DFT results

* TaW5Mo2 in I4/mmm, neutral Ta monovacancy (V_Ta), 32-atom cell, from the pure elements: PET-MAD-S 1.6 (machine-learned potential) defect formation enthalpy ΔH_f 3.92 eV
* YRhBC in P4/nmm, neutral Rh monovacancy (V_Rh), 32-atom cell, from the pure elements: GGA-PBEsol defect formation enthalpy ΔH_f 1.13 eV
* CaY2AlO in P4/mmm, neutral O monovacancy (V_O), 30-atom cell, from the pure elements: r²SCAN defect formation enthalpy ΔH_f 7.34 eV
* ScInAlN3 in C2/c, neutral N monovacancy (V_N) (site 1 of 2), 36-atom cell, from the pure elements: PET-MAD-S 1.6 (machine-learned potential) defect formation enthalpy ΔH_f 2.63 eV